Computed values

formula  space group  functional  remark  total magnetic moment per atom [μB per atom]
CuAlGeSe4  I-4  DFT (r2SCAN)  -  0.00
MgGe₄Se₂  R3̄m  r2SCAN+rVV10  -  0.00
MgScS₂  Fd3̄m  r2SCAN+rVV10  -  0.00
Ta2BS2  P63/mmc  optB86b-vdW  -  0.00
Pb₂FeRuO₆  I4mm  hybrid DFT (HSE06)  -  0.00
HgCd₂ZnSb₄  Pc  hybrid DFT (HSE06)  -  0.00
SnGeSe₂  P2₁/c  r2SCAN+rVV10  -  0.00
TiCuAl₂  P4/mmm  DFT (r2SCAN)  -  0.00
CdGaAsS  Pmm2  hybrid DFT (HSE06)  -  0.00
LiZr₃C₂ON  P4/mmm  DFT (r2SCAN)  -  0.00
CaGeTe₂  Pmn2₁  r2SCAN+rVV10  -  0.00
Ni₂Rh₃O₈  R3̄m  r2SCAN+U  -  0.23
Cu₃O₂(BO₃)  P2₁/c  r2SCAN+U  -  0.00
Ca₃Pr₃Th₂Zn₄  P4/mmm  DFT (r2SCAN)  4f moments left out  0.00
CuBe₂BSe₄  I4̄2m  hybrid DFT (HSE06)  -  0.00
Hf₂B₂C  P6₃/mmc  DFT (r2SCAN)  -  0.00
BaRe₂O₈  Fddd  DFT (r2SCAN)  -  0.00
NaGaSb₂  P4̄2₁m  r2SCAN+rVV10  -  0.00
YCF  C2/m  DFT (r2SCAN)  -  0.00
Pr₆OsTe₂  P6̄2m  r2SCAN+rVV10  4f moments left out  0.00
SrCu2Ge2O7  Pnma  r2SCAN+U  -  0.00
PtSe₄  P2₁/c  r2SCAN+rVV10  -  0.00
Zn₂P₂S  I4̄m2  r2SCANh  -  0.00
Sc4HfN5  I4/m  DFT-PBEsol  -  0.00
K2GeH2  P-1  DFT (r2SCAN)  the magnetic order is undecided  0.05
LiCuS  F4̄3m  DFT (r2SCAN)  -  0.00
K2H  P-3m1  DFT (r2SCAN)  -  0.00
TiNb₂C₃  C2/m  DFT (r2SCAN)  -  0.00
Li₂Sc₃Mg₂Ni₄Zn₃Sb₇  I4̄m2  hybrid DFT (HSE06)  -  0.00
TaW  Imma  DFT (r2SCAN)  -  0.00
PdBi2  I4/mcm  DFT (r2SCAN)  -  0.00
Bi₂S₃  P2₁/m  r2SCAN+D4  -  0.00